First-principles data

triclinic C4H8N2O2Te (space group P-1) was studied in rVV10 (remark: doubtful), where its average electron effective mass equals 3.26 m_0.
Within hybrid DFT (HSE06), trigonal Sr3MnBi2O9 (space group P-3m1) is found to have an enthalpy of formation of -1.84 eV atom⁻¹.
tetragonal CdTa2O6 (cadmium metatantalate) (space group P42/mnm) was studied in hybrid DFT (HSE06), where its enthalpy of formation equals -2.59 eV atom⁻¹.
Within HSE06+D3, orthorhombic C3H20N4Se10 (space group Fmm2) is found to have a calculated density of 2.535 g/cm3, a nearest-neighbor distance averaged over all atoms of 1.340 Å, a lattice parameter a of 8.494 Å, a unit-cell edge length b of 20.88 Å, a cell length c of 13.32 Å and a mean first-shell distance at the Se site of 1.716 Å.
Ta2TiNb3C6 (space group P3m1) was studied in PET-MAD-S 1.6 (machine-learned potential), where its enthalpy of formation equals -0.23 eV atom⁻¹.
Within MACE-MPA-0 (machine-learned potential), tetragonal PbZn4S5 (space group I4/mmm) is found to have a mean atomic volume of 19.1 Å^3/atom.
Within PBEsol+DMFT, SrVMnP2 (space group I-4m2) is found to have a maximum long-time d-shell magnetic moment in the paramagnetic phase of 1.814 μ_B and a maximum short-time (τ = 0) d-shell moment of 2.552 μ_B.
Within r²SCAN+rVV10, triclinic C10H7Sb3 (space group P-1) is found to have a mean atomic volume of 15.0 Å^3/atom.
rhombohedral In3Al4P4As3 (space group R3m) was studied in AK13, where its computed band gap Eg equals 1.80 eV.
tetragonal SrAuCuGe2 (space group I-4m2) was studied in OFR2, where its DOS within ~0.2 eV of EF equals 0.319 states/eV per atom.
FeRh2Al3 (space group P4/mmm) (+5.4% shear strain between [100] and [001]) was studied in rSCAN, where its computed band gap Eg equals 0.00 eV.
Within DFT (PBEsol), V3WTi2C6 (space group P-3m1) is found to have an enthalpy of formation of -0.56 eV atom⁻¹.
Within hybrid DFT (HSE06), a 2D slab of Mo2S3Te is found to have a computed band gap Eg of 2.02 eV.
Within optPBE-vdW, tetragonal LaRuAuGa2 (space group P4/nmm) is found to have a DOS within ~0.2 eV of EF of 0.792 states/eV per atom.
Within r²SCAN+rVV10, trigonal Co3CuAl4 (space group P3m1) is found to have a calculated density of 5.604 g/cm3, a nearest-neighbor distance averaged over all atoms of 2.501 Å, a lattice parameter a of 2.678 Å, a cell length c of 16.62 Å and a mean first-shell distance at the Al site of 2.624 Å.
cubic MnRu2Zn (space group Fm-3m) was studied in DFT (r2SCAN) (remark: not the ground state; doubtful), where its computed band gap Eg equals 0.00 eV.
Within hybrid DFT (HSE06), rhombohedral Ba2PdTe (space group R-3m) is found to have a B0 of 28 GPa.
Within DFT (PBEsol), BaPtP6 (space group C2/m) is found to have a mean atomic volume of 21.8 Å^3/atom.
HfZrTa4Mo2C6 (space group Pm) (+0.75% biaxial strain in the (010) plane) was studied in DFT (r2SCAN), where its longest center-to-vertex distance in the Ta coordination polyhedron equals 2.218 Å and its εzz (z normal to the (010) plane) equals -0.472 %.
Within SevenNet-l3i5+D3(BJ) (machine-learned potential), monoclinic CsGaSe2 (space group C2/c) (remark: without LO-TO splitting) is found to have a maximum zone-center phonon frequency (no LO-TO splitting) of 268 cm-1.
Within DFT-LDA, CsCl-type TlBr (space group Pm-3m) is found to have a hole conductivity effective mass (directional harmonic mean) of 0.260 m_0. When it is measured, the hole mass is 0.7 m_e (cubic, polaron).
Within r²SCAN+rVV10, trigonal Mo2S2SeTe (space group P3m1) (under biaxial strain of -2% in the (0001) plane) is found to have a mean atomic volume of 19.7 Å^3/atom.
Within MACE-MPA-0 (machine-learned potential), monoclinic Pt2CuAl (space group P2/m) (uniaxial strain ∥ [001]: -2%) is found to have a mean atomic volume of 14.4 Å^3/atom.
rhombohedral Sn3Si2 (space group R-3m) (under biaxial strain of +1% in the (0001) plane) was studied in DFT (r2SCAN), where its DOS within ~0.2 eV of EF equals 0.027 states/eV per atom, its energy relative to the unstrained structure equals 2.270 meV per atom and its mean in-plane normal stress in the tension-positive convention equals 1.268 GPa.